Simulation summary

We ran PBE+D3(BJ) on P_Te (site 4 of 4) in ordered W0.5Mo0.5Te2 in P21/m, No. 11 (12.5% P substitution) and found that its density of states within about 0.4 eV of the Fermi level is 0.386 states/eV per atom. When ordered CuS0.5Se0.5 in P3m1, No. 156 is calculated with DFT (PBE), the density of states within about 0.4 eV of the Fermi level is 0.366 states/eV per atom. When neutral V_Ga (site 5 of 5) in ordered Ga0.625Al0.375N in P3m1, No. 156 (supercell of 48 atoms) is calculated with DFT (PBE), the calculated widest gap near the Fermi level is 1.468 eV and the calculated gap between filled and empty levels is 0.183 eV. When ordered Ga0.5Al0.5P in P-4m2, No. 115 is calculated with SevenNet-l3i5 (machine-learned potential), the volume is 21 Å³/atom. We ran optB88-vdW on a nanosheet of 2H-WTe2 (layer count 2) and found that its calculated band gap is 1.0 eV. As measured, WTe2 (1T') has a band gap of 0.06 eV (monolayer, film, epitaxial, approximate, spin-orbit gap, STS and ARPES). We ran PET-OMAD-S (machine-learned potential) on the (0001) beta-Si3N4 surface (5.8 Å thick) and found that its surface energy is 2.7 J/m2. Measurements on Si3N4 (phase not stated) find a mean surface energy of 1.8 J/m² (clean powder). When N_O in rutile VO2 (1/16 substitution) is calculated with DFT (PBE) (remark: doubtful: it includes the strain energy of another functional's geometry), the substitution energy is 2.7 eV. We ran MACE-MPA-0 (machine-learned potential) on a neutral Na vacancy in NaH in Fm-3m (32-atom cell, H-rich) and found that its formation energy is 0.8 eV. When neutral B_P in B6N5P in R3, No. 146 (supercell of 48 atoms) is calculated with r2SCAN meta-GGA, the net spin moment of the cell is 1.999 μB. When the (10-10) Zr3CN2 surface in P-3m1, No. 164 (8.5 Å thick) is calculated with DFT-LDA, the work function is 3.3 eV. We ran rSCAN on a (0001) thin film of Rh2S3 (approx. thickness 8 Å, In instead of the outermost Rh) and found that its electron affinity is 4.4 eV. When the (11-20) wurtzite ZnS surface in P63mc, No. 186 (3.8 Å thick) is calculated with DFT (PBEsol), the calculated band gap is 3.2 eV. As measured, bulk ZnS (2H, P63mc) has a band gap of 3.91 eV (2 K, gap at Gamma). We ran DFT (PBE) on Al2InN3 in Cmc21 and found that its lattice constant a is 9.834 Å, its lattice constant b is 5.655 Å and its lattice constant c is 5.249 Å. We ran r2SCAN meta-GGA on the (11-20) surface of CdZn3O4 in P3m1 (4.9 Å film) and found that its electron affinity is 4.4 eV. We ran PBE0@PBE on the (100) GeSi2 surface in C2/m, No. 12 (11.7 Å layer with hydrogen surface passivation) and found that its ionization potential is 5.3 eV. We ran DFT (PBE) on SnSi3C2Ge2 in P3m1 and found that its density of states within about 0.4 eV of the Fermi level is 0.128 states/eV per atom.